HgSnS<sub>2</sub> [P3m1], Br incorporated on the S sublattice (site 1 of 2), 1 in 18
functional: optB86b-vdW
remark: doubtful: it includes the strain energy of another functional's geometry
ΔE<sub>sub</sub>: -0.04 eV

SnGa<sub>3</sub>La<sub>4</sub> [Pmm2], neutral Sn vacancy defect, 32-atom cell, from the pure elements
functional: r2SCAN
energy of formation: 3.08 eV

RbMgAgTe2 [I-4m2], (100) surface, 13.4 Å film
functional: r2SCAN
CBM depth below vacuum: 2.55 eV

K2NiF4-type Ca<sub>2</sub>SiO<sub>4</sub>, Pd incorporated on the Ca sublattice, 10% Pd
functional: PBEsol+SOC
total spin moment per cell: 1.982 μB
highest spin magnetic moment among all atomic sites: 1.198 μB
magnitude of the largest atomic orbital magnetic moment: 0.224 μB

CoLaAs<sub>2</sub> [C2/m], Cu incorporated on the Co sublattice, 1 in 8
functional: PBEsol+DMFT
largest persistent d-electron local moment in the paramagnet: 0.531 μB
maximum equal-time d-shell moment: 1.481 μB

CoMn<sub>2</sub>S<sub>5</sub>O [Cm]
functional: r²SCAN+rVV10
atomic volume: 16.8 Å³/atom

V<sub>2</sub>Co<sub>2</sub>O<sub>7</sub> [C2/m], (110) facet, 9.8 Å film
functional: r²SCAN+rVV10
highest spin magnetic moment among all atomic sites: 2.655 μB

6H-ZnS, As incorporated on the Zn sublattice (site 2 of 3), 1 in 24
functional: HSE06
calculated widest band gap in the vicinity of the Fermi level: 1.387 eV
calculated highest occupied to lowest unoccupied eigenvalue gap: 0.262 eV
total spin moment per cell: 1 μB
highest spin magnetic moment among all atomic sites: 0.342 μB
measured: undoped ZnS (6H, P63mc): band gap 3.84 eV

ordered In<sub>0.5</sub>Ga<sub>0.5</sub>P<sub>0.75</sub>As<sub>0.25</sub>, (11-20)-cut slab, about 10 Å thick (on the ordered crystal's own axes), with Sb for the outermost As
functional: PBEsol
calculated E<sub>g</sub>: 1.19 eV

high-pressure cubic PdF<sub>2</sub>, In incorporated on the Pd sublattice, 1 in 8
functional: optB88-vdW
DOS within ~0.4 eV of E<sub>F</sub>: 0.702 states/eV per atom

CuYS<sub>2</sub> [P2<sub>1</sub>2<sub>1</sub>2<sub>1</sub>], (001) facet, 18.5 Å film
functional: PBEsol
surface energy per unit area: 0.63 J/m²

WMoS2Te2 [Pm]
functional: rev-vdW-DF2
lowest ω<sub>opt</sub>(Γ) (< 0 if imaginary): 98.24 cm⁻¹